DFT results

| Compound | Symmetry | Case | Functional | Result | measured |
|---|---|---|---|---|---|
| SnNb3O6 | P63 | - | r²SCAN | ρ 5.83 g/cm3; energy above the convex hull of competing phases 194 meV atom⁻¹; crystal binding energy relative to isolated atoms 6.28 eV/atom; total DOS at the Fermi energy 0.21 per eV per atom | - |
| Ti12V24CuC30 | C2/m | no spin | r²SCAN | ρ 5.45 g/cm3; crystal binding energy relative to isolated atoms 6.70 eV/atom; total DOS at the Fermi energy 0.251 per eV per atom | - |
| γ-Ge$_{3}$N$_{4}$ | - | - | r²SCAN | E$_{form}$ -0.04 eV/atom | Ge3N4 (phase not stated): formation enthalpy -61.9 kJ/mol (298 K) |
| Zn3MoN4 | Pmn21 | - | r2SCAN+rVV10 | net spin moment 0.00 μ_B/atom | - |